SnHfMg₄O₈ [F-43m, #216], neutral missing Mg atom (v(Mg)), supercell of 28 atoms by TASK -> net spin magnetization integrated over the cell 2 μ_B, maximum local spin moment 0.429 μ_B
SnIr₂La₅ [Fmmm, #69], neutral interstitial Sn (Snᵢ), supercell size: 32 atoms, reference: pure elements by r²SCAN+SOC (remark: doubtful: it includes the strain energy of another functional's geometry) -> ΔEf -0.10 eV
Bi₂Sn₃PdSr₃ [P-62m, #189], (10-10) face, film thickness 21.2 Å by r²SCAN -> E_surf 0.38 J m⁻²
Pt₂SSe₃, neutral missing Pt atom (v(Pt)) (next to 2 S and 4 Se) in a sheet, supercell of 24 atoms by HSE -> ionization potential 5.82 eV